Computed values

DFT (r2SCAN) predicts that the (10-10) surface of SmCuSn [P63mc] (ending in half a plane of Sm over CuSn) has an E_vac − E_F of 2.26 eV. r2SCAN+rVV10 gives the (100) surface of InTe5 [Cm] (ending in Te over In) an E_vac − E_F of 4.79 eV. r2SCAN+rVV10 predicts that the (101) surface plane of LaScSb [I4/mmm, No. 139] (La-terminated, with Sc beneath) has an E_vac − E_F of 3.04 eV. DFT (r2SCAN) gives the (113) surface of Mo3Cr2MnB4 [Amm2] (ending in half a plane of Cr over MoB2) an E_vac − E_F of 4.39 eV. DFT (r2SCAN) predicts that the (101) surface plane of Pd₅ZnSe [P4/mmm, No. 123] (Pd-terminated, with Pd and ZnSe beneath) has an E_vac − E_F of 4.69 eV. DFT (r2SCAN) gives the (110) surface plane of Ni₅Al₃ [Cmmm, No. 65] (terminated by half a plane of NiAl, with Ni beneath) an E_vac − E_F of 4.65 eV. DFT (r2SCAN) predicts that the (100) surface plane of W₁₇O₄₇ [P2/m, No. 10] (O-terminated, with O, W and O beneath) has an E_vac − E_F of 6.09 eV. DFT (r2SCAN) predicts that the (100) surface plane of Th₂NiB₁₀ [Pbam, No. 55] (B-terminated, with B and ThB₂ beneath) has an E_vac − E_F of 3.95 eV. DFT (r2SCAN) gives the (112̄0) surface plane of Ca₂Ni₁₂P₇ [P6̄, No. 174] (terminated by P (out of NiP), with 2 Ni beneath) an E_vac − E_F of 4.91 eV. DFT (r2SCAN) predicts that the (101̄0) surface plane of YMgCu₂ [P6₃/mmc, No. 194] (terminated by half a plane of Mg, with YCu₂ beneath) has an E_vac − E_F of 3.37 eV. DFT (r2SCAN) predicts that the (101) surface of Ta3Mo3N4 [P4mm] (ending in 2 Ta over 2 N) has an E_vac − E_F of 4.53 eV. DFT (r2SCAN) gives the (001) surface plane of La₃Au₄Ge₄ [Immm, No. 71] (La-terminated, with 2 Au beneath) an E_vac − E_F of 2.67 eV. DFT (r2SCAN) predicts that the (001) surface plane of AgAsSeS [Pm, No. 6] (Se-terminated, with As beneath) has an E_vac − E_F of 5.34 eV. DFT (r2SCAN) gives the (111) surface plane of TaFeCoGa [F4̄3m, No. 216] (terminated by 0.25 Co (out of Co), with Ta beneath) an E_vac − E_F of 3.83 eV. DFT (r2SCAN) gives the (101̄0) surface plane of Y₂RhSi₃ [P6₃/mmc, No. 194] (terminated by half a plane of Y, with Y beneath) an E_vac − E_F of 3.06 eV. DFT (r2SCAN) predicts that the (101̄1) surface plane of TaRu₇ [P6̄m2, No. 187] (terminated by 2 Ru, with 2 Ru and TaRu beneath) has an E_vac − E_F of 4.51 eV. DFT (r2SCAN) gives the (010) surface plane of Y₄Pd₃Si [Pmm2, No. 25] (Y₂PdSi-terminated, with Y₂Pd₂ beneath) an E_vac − E_F of 3.36 eV. r2SCAN+rVV10 gives the (201̄) surface plane of Cr₂TiTe₄ [C2/m, No. 12] (Te-terminated, with Cr beneath) an E_vac − E_F of 4.70 eV. DFT (r2SCAN) predicts that the (100) surface plane of Zr₃Al₂O [P4₁32, No. 213] (Zr-terminated, with Al beneath) has an E_vac − E_F of 3.47 eV. DFT (r2SCAN) gives the (0001) surface plane of NiPdAs [P6̄2m, No. 189] (Pd₃As-terminated, with Ni₃As₂ beneath) an E_vac − E_F of 4.59 eV. DFT (r2SCAN) gives the (0001) surface plane of MoNiP₂ [P6₃/mmc, No. 194] (P-terminated, with Mo beneath) an E_vac − E_F of 5.63 eV. DFT (r2SCAN) gives the (101̄1) surface plane of BaNi₉P₅ [P6₃/mmc, No. 194] (P-terminated, with Ni beneath) an E_vac − E_F of 4.41 eV. DFT (r2SCAN) predicts that the (11̄0) surface plane of triclinic Chevrel phase EuMo₆S₈ (terminated by half a plane of S, with S beneath) has an E_vac − E_F of 5.23 eV. r2SCAN+rVV10 predicts that the (110) surface of Ag2MgGeTe4 [I-42m] (ending in Te over 2 Ag) has an E_vac − E_F of 5.59 eV.